DFT results

## wurtzite ZnS with Cd on 8.33% of the cation sites, stress-free, one quasi-random Zn44Cd4S48 cell, single domain
LDA results
remark: not checked against measurements
e33: 0.22 C/m2
e31: -0.18 C/m2
e15: -0.12 C/m2
effective thin-film piezoelectric coefficient e31,f: -0.25 C/m2

## an O vacancy near the interface of amorphous Al2O3 on monolayer WSe2, 3.8 Å into the amorphous Al2O3 from interface 2, at a site bonded to 3 Al
r²SCAN+rVV10 results
remark: one site in one model; one charge is only metastable; a nearby site is lower; a lower state of another sort isn't counted; not converged with the cell's size; a lower structure may be missing; the same calculation in HSE06 missed its lab check
E(+2/0) − Ev, 1L-WSe2: 1.50 eV